Simulation summary

compound; symmetry; system; functional; remark; result
PbCl4; I-42m; at 6 GPa; sX-LDA; -; lowest ω_opt(Γ) (< 0 if imaginary) 65.96 cm-1
CsAgMgTe2; I-4m2; -; PET-OMat-S+D3(BJ) (machine-learned potential); -; bulk modulus 24 GPa
YPd₂Ge₂; #139; ε_[100] = +0.5%, uniaxial; PET-OMat-S (machine-learned potential); without LO-TO splitting; highest optical phonon frequency at Γ 255 cm-1
La₂AgIn₃; #156; pressurized to 3 GPa; PET-MAD-S 1.6 (machine-learned potential); -; average volume per atom 25.8 Å3/atom
In6PSb5; C222; +6.75% shear strain between [100] and [010]; DFT-r2SCAN; -; lowest ω_opt(Γ) (< 0 if imaginary) 39.96 cm-1
In3AuBi4; I-42m; on the lattice of In3AuSb4; MS-PBEl; -; near-Fermi-level density of states (DOS, window half-width ≈ 0.2 eV) 0.459 states/eV per atom
BaYPd₂Ga₂; #164; -; DFT-HSE06; -; calculated band gap 0.00 eV
InAl₂BN₄; #111; -; DFT-r2SCAN; -; average volume per atom 10.3 Å3/atom